Computed values

At the r2SCAN+U level, CuNa$_{4}$O$_{3}$ (Immm, #71) shows a shear modulus G of 26 GPa and a modulus of elasticity of 67 GPa.
According to r2SCAN+U, GaPt$_{2}$CuO$_{6}$ (C2/m, #12) has a shear modulus G of 30 GPa and a modulus of elasticity of 80 GPa.
At the DFT-r2SCAN level, TiTa7 (R-3m) shows a shear modulus G of 55 GPa and a modulus of elasticity of 151 GPa.
According to DFT-PBEsol, ZrHfCaN$_{3}$ (C2/m, #12) has a shear modulus G of 160 GPa and a modulus of elasticity of 383 GPa.
At the DFT-PBEsol level, ZnNb$_{2}$Zr$_{2}$ (I4/mmm, #139) shows a shear modulus G of 38 GPa and a modulus of elasticity of 104 GPa.
According to DFT-r2SCAN, Y2Sc4Si6O21 (P21/c) has a shear modulus G of 75 GPa and a modulus of elasticity of 194 GPa.
At the DFT-r2SCAN level, GaAuZr (F-43m, #216) shows a shear modulus G of 54 GPa and a modulus of elasticity of 143 GPa.
According to DFT-r2SCAN, ScO2 (Immm) has a shear modulus G of 39.4 GPa and a modulus of elasticity of 108 GPa.